Simulation summary

| crystal | space group | case | functional | remark | result |
|---|---|---|---|---|---|
| orthorhombic Na3AlAs2 | #72 | substitutional selenium on the arsenic site, substituted fraction x = 1/16 | LDA | doubtful | net magnetic moment of the simulation cell (spin only) 0.007 Bohr magnetons; largest on-site spin moment 0.000 Bohr magnetons |
| cubic RhNiZn2(110) surface | #225 | 8.2-Å-thick slab | r²SCAN | - | mean nearest-neighbour distance 2.512 angstrom; slab thickness between the outermost nuclei 6.516 angstrom; shortest interatomic distance 2.475 angstrom |
| PtNi4 | I4/m | (110) surface, 4.0 Å film | GGA-PBEsol | - | density of states N(E) averaged over approximately EF ± 0.2 eV 2.015 states/eV per atom; spin polarization ratio near the Fermi energy -69.32 %; largest on-site spin moment 0.838 Bohr magnetons |
| tetragonal V4Al3(100) surface | #139 | 4.7-Å-thick slab | r²SCAN | - | mean nearest-neighbour distance 2.495 angstrom; slab thickness between the outermost nuclei 3.160 angstrom; shortest interatomic distance 2.357 angstrom |
| tetragonal NbCo3Al2(110) surface | #123 | 7.8-Å-thick slab | r²SCAN | - | E_surf 2.61 J m⁻² |
| triclinic Y6RuI10 | #2 | - | CAM-B3LYP | - | calculated electronic gap between occupied and empty levels 3.401 eV |
| platinum disulphide (PtS2) | - | isolated sheet | PBEsol+U | - | electron affinity χ 4.57 eV |
| cubic BaZn(110) surface | #221 | 11.3-Å-thick slab | vdW-DF3-opt1 | - | density of states N(E) averaged over approximately EF ± 0.2 eV 0.904 states/eV per atom |